DFT results

| crystal | space group | theory | remark | total energy with respect to the P63/mmc structure [meV per atom] |
|---|---|---|---|---|
| BN | Fmm2 | RPA@r2SCAN | - | -1.24 |
| AlTi3 | I4/mmm | rSCAN | doubtful: it includes the strain energy of another functional's geometry | 32.18 |
| GaTi2N | R3m | WC | doubtful: it includes the strain energy of another functional's geometry | 28.35 |
| Ti2CAs | R-3m | HSE03 | doubtful: it includes the strain energy of another functional's geometry | 100.0 |
| AlV2C | R3m | WC | doubtful: it includes the strain energy of another functional's geometry | 13.49 |
| ordered ScTe0.5Se0.5 | R3m | PBEsol+SOC | doubtful: it includes the strain energy of another functional's geometry | 35.36 |
| L12 YAl3 | Pm-3m | PET-OMat-S (machine-learned potential) | - | 27.27 |
| L12 Ir3V | - | HSE06 hybrid DFT | doubtful: it includes the strain energy of another functional's geometry | 16.76 |
| Ru3Mo | Pmmn | HSE06 hybrid DFT | doubtful: it includes the strain energy of another functional's geometry | 14.81 |
| MgCN2 | I-42d | r2SCAN meta-GGA | - | 92.94 |
| Al3La | Pm-3m | PET-OMat-S (machine-learned potential) | - | 147.8 |
| Al3Rh | Cmcm | HSE06 hybrid DFT | doubtful: it includes the strain energy of another functional's geometry | 8.45 |
| α-AlAgO2 | - | PET-MAD-S 1.6 (machine-learned potential) | - | -0.50 |
| gamma-GaSe | R3m | PBEsol+D3(BJ) | doubtful: it includes the strain energy of another functional's geometry | -0.29 |
| Ru3W | Pmm2 | TM | doubtful: it includes the strain energy of another functional's geometry | 38.84 |